First-principles data

With PBEsol, we obtain for the (110) surface of YSc2N3 (space group I4/mmm) (9.3 Å film) a mean nearest-neighbor separation of 2.205 angstrom, a film thickness measured between the outermost atomic centers of 7.129 angstrom and a shortest interatomic distance d_min of 2.141 angstrom. Calculations on NaCu4SO3 (space group P3m1) with PBE yield a density of states N(E) averaged over approximately EF ± 0.4 eV of 0.373 states/eV per atom. With LDA, we obtain for a (101)-oriented surface of L10 NiFe (10.3 Å film) a density of states N(E) averaged over approximately EF ± 0.2 eV of 0.921 states/eV per atom, a spin polarization ratio near the Fermi energy of -60.54 % and a maximum local spin moment of 2.759 Bohr magnetons. With LDA, we obtain for a (11-20)-oriented surface of Si2CGe (space group P3m1) (6.8 Å film) an ionization potential (IP) of 4.7 eV. Calculations on a 2D sheet of VSnS2Se2 (space group Pm) (2 layers) with LDA yield a density of states N(E) averaged over approximately EF ± 0.2 eV of 0.507 states/eV per atom, a spin polarization ratio near the Fermi energy of 27.46 % and a maximum local spin moment of 0.620 Bohr magnetons. Calculations on a neutral Ge vacancy defect (VGe) (4-fold site) in Ge2SiN4 (space group Imma) (28-atom cell) with LDA yield a net spin magnetization integrated over the cell of 0.006 Bohr magnetons and a maximum local spin moment of 0.001 Bohr magnetons. Calculations on a (11-20)-oriented surface of BaAl2P2 (space group P63/mmc) (7.9 Å film) with PBE yield a mean nearest-neighbor separation of 2.493 angstrom, a film thickness measured between the outermost atomic centers of 6.672 angstrom and a shortest interatomic distance d_min of 2.294 angstrom. With PBE, we obtain for a (110)-oriented surface of gupeiite (Fe3Si) (4.0 Å film) a surface energy σ of 2.2 J/m2. With PBE+D3(BJ), we obtain for a 2D sheet of Pt3Se5S (space group R3) (1 layer) a ΔHf of -0.2 eV/atom. With PBEsol, we obtain for Ge substituting for As in Ba2Mn3As2O2 (space group I-4m2) (1 in 8) (remark: doubtful: the average over energy may be far from the value at the Fermi level itself, and can even change the other way) a spin polarization ratio near the Fermi energy of -14.06 %. Calculations on a (100)-oriented surface of PdSeS (space group Pca21) (11.4 Å film) with PBEsol yield a mean nearest-neighbor separation of 2.267 angstrom, a film thickness measured between the outermost atomic centers of 9.646 angstrom and a shortest interatomic distance d_min of 2.209 angstrom. Calculations on a (11-20)-oriented surface of Al2AsSb (space group P3m1) (8.4 Å film) with PBE0@PBE yield an ionization potential (IP) of 5.8 eV.